DFT results

Calculations on an added oxygen atom in amorphous Ni60Nb40 (in one cell, at the highest saddle of the easiest endless path, with nearby atoms Ni 1.96, Nb 2.00, Nb 2.06, Ni 2.10, Nb 2.43 Å away, without zero-point energy) with PBEsol on rescaled r2SCAN geometries (remark: not checked against measurements; an unconverged hop may be higher; for H in metallic glasses such barriers are mostly above the measured ones; a learned potential made the glass) yield an overall activation barrier per atom for permeation from triplet O2 in the gas phase of -1.77 eV and a diffusion activation energy of 1.52 eV.